Calculated properties

Task: estimate the rev-vdW-DF2 result for adsorbed Ru(CH<sub>3</sub>CH) on Ru(10-15) (remark: this method missed its lab check).
Answer: formation energy (reference species: Ru(s), CH<sub>4</sub>(g), H<sub>2</sub>(g)) 1.17 eV

Q: What does r²SCAN on HSE06 geometries give for a vacancy of Y in cubic Y2O3 (Ia-3) (charge 0, spin 1/2, on the Y site with 6 O at a mean 2.28 Å, about C2 symmetry, nucleus: O with 4 Y at 2.29 to 2.31 Å, 2.87 Å from the atom with the most spin, mean of 2 alike)?
A: The e²qQ/h for ¹⁷O is 1.06 MHz and the Voronoi spin population of the atom is 0.024 electrons.

Task: estimate the r²SCAN-D4//ωB97X-D3(BJ) result for the ligand redistribution In(CH<sub>3</sub>)<sub>3</sub>(g) + BCl<sub>3</sub>(g) → In(CH<sub>3</sub>)<sub>2</sub>Cl(g) + BCl<sub>2</sub>CH<sub>3</sub>(g) (remark: not checked against measurements).
Answer: Δ<sub>r</sub>H(298 K) -106.9 kJ/mol

Task: estimate the r²SCAN+rVV10 result for the etch step (*O)3Si(CH3) + HF(g) → (*O)2SiF(CH3) + *OH (HF breaking the Si-O back bond) on α-cristobalite SiO<sub>2</sub>(101) slab terminated by 4.9 single Si–OH groups per nm² of surface (1.63 nm² cell) (remark: not checked against measurements).
Answer: energy change on adsorption of the intact reactant (negative if bound) -0.64 eV, reaction energy from separated reactants to product 0.42 eV and product energy relative to the separated reactants at the best site found -0.47 eV